We ran DFT-HSE06 on NiCoO3 in R3, #146 and found that its theoretical E_g^dir is 2.31 eV, its density is 6.35 g/cc and its formation energy with respect to competing phases is 140 meV per atom. When CaCoBH in P4/nmm, #129 is calculated with DFT-r2SCAN, the G is 64 GPa and the Young's modulus E is 156 GPa. When cubic ZrOS(221) surface is calculated with r²SCAN+rVV10, the surface energy is 1.16 J m-2. We ran DFT-PBEsol on YCoC(103) surface in P42/mmc, #131 and found that its surface energy is 1.89 J m-2. We ran r²SCAN+rVV10 on TiMo2Te4 in P-1 and found that its theoretical band gap E_g is 0.05 eV. We ran DFT-HSE06 on PbAl2O4 in Ama2, #40 and found that its theoretical band gap E_g is 5.27 eV. We ran r²SCAN+U on Be3AlV2O8 in P21/m, #11 and found that its theoretical band gap E_g is 0.78 eV. We ran DFT-HSE06 on K2La4Al3Nb2WO18 in P-3 and found that its theoretical E_g^dir is 1.24 eV, its density is 6.41 g/cc and its formation energy with respect to competing phases is 70 meV per atom. We ran DFT-r2SCAN on YNiRuIrPdZn in Cm and found that its magnetic moment is 0.00 μB/atom. We ran r²SCAN+rVV10 on BBi in R-3m, #166 and found that its ΔE_f is 0.15 eV per atom. We ran r²SCAN+rVV10 on PdTe4 in P4/mmm, #123 and found that its volume per atom is 28.4 Å3/atom. When Ac2Ge3 in I-42d, #122 is calculated with DFT-r2SCAN, the G is 31 GPa and the Young's modulus E is 80 GPa. We ran r²SCAN+U on TiVSiO5 in C2/c, #15 and found that its theoretical E_g^dir is 0.61 eV. When BaZnW2Te6 in P1, #1 is calculated with the learned potential PET-MAD, at its own relaxed structure and not DFT's, the MLIP-relaxed volume is 31.17 Å3/atom, the formation energy from a machine learning potential at its own optimized geometries is -0.464 eV per atom and the MLIP energy above competing phases (MLIP-relaxed structures) is 165 meV per atom. When MgMoCo in P4/nmm, #129 is calculated with DFT-r2SCAN, the magnetic moment is 0.57 μB/atom. We ran DFT-r2SCAN on TaIrSi in Pnma and found that its ΔE_f is -0.88 eV per atom. We ran DFT-r2SCAN on La3RuIn in Pnma, #62 and found that its volume per atom is 32.3 Å3/atom. We ran DFT-r2SCAN on MnPdPt(10-1) surface in Pm, #6 and found that its surface energy is 1.81 J m-2. We ran DFT-r2SCAN on FeNiAs2 in P21/m, #11 and found that its bulk modulus K is 103 GPa. We ran DFT-PBEsol on NbVCo in Imma, #74 and found that its bulk modulus K is 229 GPa. When CuZnCoFeS4 in I-4, #82 is calculated with r²SCAN+rVV10, the ΔE_f is -0.61 eV per atom. When Na4AlNH4 in Cmc21, #36 is calculated with r²SCAN+rVV10, the density is 1.76 g/cc, the formation energy with respect to competing phases is 37 meV per atom and the cohesive energy per atom is 2.78 eV per atom. We ran r²SCAN+rVV10 on GaSnSb in P63mc, #186 and found that its ΔE_f is -0.09 eV per atom. When FeRh2H in Immm, #71 is calculated with DFT-r2SCAN, the density is 10.21 g/cc, the formation energy with respect to competing phases is 134 meV per atom, the cohesive energy per atom is 4.47 eV per atom and the D(E_F) is 0.86 per eV per atom. We ran r²SCAN+U+rVV10 on Mn2Sn2O5 in Cmcm and found that its theoretical E_g^dir is 1.30 eV. We ran DFT-r2SCAN on the (10-10) surface of delta-MoN in P63mc and found that its surface energy is 2.30 J m-2. When K4W2OCl10 in I4/mmm, #139 is calculated with r²SCAN+U+rVV10, the G is 11 GPa and the Young's modulus E is 27 GPa. We ran DFT-r2SCAN on SrScO in P-1, #2 (remark: the magnetic order is undecided) and found that its magnetic moment is 0.03 μB/atom. When Rb2N2Cl in Pmmm, #47 is calculated with DFT-r2SCAN, the volume per atom is 29.0 Å3/atom. We ran DFT-r2SCAN on Ca3ScPS3(111) surface in P4/mmm, #123 and found that its surface energy is 0.66 J m-2. We ran r²SCAN+U+rVV10 on FeTaO4 in P2/c, #13 and found that its bulk modulus K is 84 GPa. We ran DFT-r2SCAN on AgSbTeO6(0001) surface in P-31c, #163 (same orientation, cut at a different position) (remark: may be polar) and found that its surface energy is 0.66 J m-2.